Calculated properties

1. CaCuBi2 (P4/nmm, tetragonal): DFT (r2SCAN) (remark: doubtful) average DOS within approximately ±0.4 eV of the Fermi level 0.422 states/eV per atom
2. Li4UO5(110) (I4/m, tetragonal), 18.9 Å film: r2SCAN+SOC electron affinity 3.35 eV
3. Lu2S2Te(010) (Immm, orthorhombic), 5.2 Å film: DFT-PBEsol ionisation energy 5.65 eV
4. LuLi4Ag (P6/mmm, hexagonal): DFT (r2SCAN) average DOS within approximately ±0.4 eV of the Fermi level 0.540 states/eV per atom
5. Hf6CoSe2 (P31m), Br substituting for Se, 1 in 6: DFT (r2SCAN) average DOS within approximately ±0.4 eV of the Fermi level 0.580 states/eV per atom
6. Al8C2S5O3 (P1, triclinic): DFT (r2SCAN) (remark: doubtful) hole effective mass (harmonic mean over directions) 1.564 m₀
7. TiPbO4 (I4_1md, tetragonal), neutral Ti vacancy defect, 24-atom cell: DFT-PBEsol (remark: doubtful: the cell's symmetry or starting geometry may have kept it from a lower structure) total spin moment ms of the cell 4 μB
8. CuInGeO4 (Cc, monoclinic), Cr-for-Ge substitution, 1 in 4: vdW-DF2 total spin moment ms of the cell 2 μB
9. TaPt5 (Cmmm, orthorhombic): OFR2 (remark: doubtful: it includes the strain energy of another functional's geometry) formation energy per atom -0.54 eV/atom
10. Y6Co3PdAu2C3 (C2/m, monoclinic): DFT (r2SCAN) calculated E_gap 0.00 eV
11. HfTi3C2 (P-3m1): DFT (r2SCAN) (remark: doubtful: it includes the strain energy of another functional's geometry) formation energy per atom -0.74 eV/atom
12. Rh2Sn3(11-20) (P6_3/mmc, hexagonal), 4.2 Å film: PET-MAD-S 1.6 (machine-learned potential) surface energy 1.10 J m-2
13. ordered CuTe0.5Se1.5 (Cc, monoclinic): DFT (r2SCAN) calculated largest eigenvalue gap in the neighborhood of the Fermi level 0.520 eV, calculated gap between the highest occupied and lowest unoccupied levels 0.520 eV
14. Cu2HgGeS2Se2(110) (Fmm2, orthorhombic), 14.0 Å film: r2SCAN+D3(BJ)-ATM work function φ 5.03 eV
15. rock-salt ScS (Fm-3m, cubic): vdW-DF2 average DOS within approximately ±0.4 eV of the Fermi level 0.661 states/eV per atom
16. La3Ta2N6 (I4/mmm, tetragonal): r2SCAN+SOC average DOS within approximately ±0.4 eV of the Fermi level 0.197 states/eV per atom
17. VPt14Zn (P4/mmm), Au substituting for Pt (site 1 of 5), 1 in 28: DFT (r2SCAN) average DOS within approximately ±0.4 eV of the Fermi level 0.947 states/eV per atom
18. ScInS2 (P6_3/mmc, hexagonal), Te-for-S substitution, 1 in 16: vdW-DF3-opt1 (remark: doubtful: the cells may differ in a second way, such as a distortion that only some of them made, so their differences needn't come from the stated change) calculated largest eigenvalue gap in the neighborhood of the Fermi level 0.755 eV, calculated gap between the highest occupied and lowest unoccupied levels 0.755 eV
19. La2Ir (P-3m1), neutral H interstitial, 27-atom cell, La-rich: SevenNet-0 (machine-learned potential) E_form -0.68 eV
20. YZrB4 (P6/mmm), (11-20) surface, 4.8 Å film: DFT (r2SCAN) work function φ 3.56 eV
21. MgHfZn11 (P-1, triclinic), Al-for-Zn substitution (next to 10 Zn), 1 in 22: hybrid DFT (HSE06) average DOS within approximately ±0.4 eV of the Fermi level 0.200 states/eV per atom
22. SnZnS2, In-for-Zn substitution in a sheet, 1 in 8: r2SCAN+D3(BJ)-ATM ΔE_sub 1.02 eV
23. Ga3Al2N3SbAs (Cm, monoclinic): SCAN+rVV10 calculated E_gap 0.00 eV
24. Cs2ZrCl4Br2(001) (C2/m, monoclinic), 12.2 Å film: DFT (r2SCAN) calculated E_gap 3.68 eV